{"formula": "KScSeTe", "sg": "R3m", "xc": "r2SCAN+rVV10", "calculated density [g/cm^3]": 4.20, "energy relative to competing phases [meV atom⁻¹]": 16, "E_coh [eV/atom]": 4.25}
{"formula": "La6S22Sn6V5", "sg": "P-1", "xc": "r2SCAN+D4", "average volume per atom [Å³ per atom]": 22.0}
{"formula": "Cu4O24RuUV6", "sg": "P21/c", "xc": "r2SCAN+U+rVV10", "site magnetic moment (max.) [Bohr magnetons]": 1.90, "volume magnetization μ_0M [T]": 0.24}
{"formula": "F5V", "sg": "Pnma", "xc": "HSE", "calculated band gap [eV]": 4.78}
{"formula": "InGaSe3", "sg": "R3m", "xc": "r2SCAN+rVV10", "calculated density [g/cm^3]": 5.50, "energy relative to competing phases [meV atom⁻¹]": 21, "E_coh [eV/atom]": 3.43}
{"formula": "ordered SrGe0.5Si0.5", "sg": "Amm2", "xc": "r2SCAN+rVV10", "heat of formation [eV/atom]": -0.65}
{"formula": "NiPd3", "sg": "P4/mmm", "case": "(101)-oriented surface", "xc": "r²SCAN", "work function Φ [eV]": 4.77}
{"formula": "Mg7ScSnY", "sg": "P4/mmm", "xc": "r²SCAN", "calculated density [g/cm^3]": 2.95, "energy relative to competing phases [meV atom⁻¹]": 75, "E_coh [eV/atom]": 2.49, "electronic DOS g(E_F) [per eV per atom]": 0.60}
{"formula": "Al5C3N", "sg": "P63mc", "case": "(10-10)-oriented surface", "xc": "r²SCAN", "E_vac − E_VBM [eV]": 4.14}
{"formula": "Li2Sn2SrTe4", "sg": "R-3m", "xc": "HSE", "calculated band gap [eV]": 1.66}
{"formula": "AuMn2V", "sg": "P4/mmm", "xc": "r²SCAN", "site magnetic moment (max.) [Bohr magnetons]": 3.76, "volume magnetization μ_0M [T]": 0.00, "abs((N_↑ − N_↓)/(N_↑ + N_↓)) at E_F [%]": 0.00}
{"formula": "Fe4Ti5Tl2", "sg": "Cmmm", "xc": "a learned potential, on a structure that the potential relaxed and DFT didn't", "volume of the MLFF-optimized structure without DFT optimization [Å³ per atom]": 15.29, "formation energy from a machine-learning potential on its own relaxed structure without DFT relaxation [eV/atom]": -0.154, "MLIP energy above competing phases (MLIP-relaxed structure, no DFT relaxation) [meV atom⁻¹]": 84}
{"formula": "KNaSbAsF10", "sg": "P1", "xc": "r2SCAN+rVV10", "average volume per atom [Å³ per atom]": 15.2}
{"formula": "KBiO3", "sg": "P-31c", "xc": "r²SCAN", "calculated density [g/cm^3]": 5.72, "energy relative to competing phases [meV atom⁻¹]": 6, "E_coh [eV/atom]": 3.61}
{"formula": "YIrWO6", "sg": "Pna21", "xc": "r²SCAN", "average volume per atom [Å³ per atom]": 11.8}
{"formula": "CaZrSb2", "sg": "Fd-3m", "xc": "r²SCAN", "average volume per atom [Å³ per atom]": 28.3}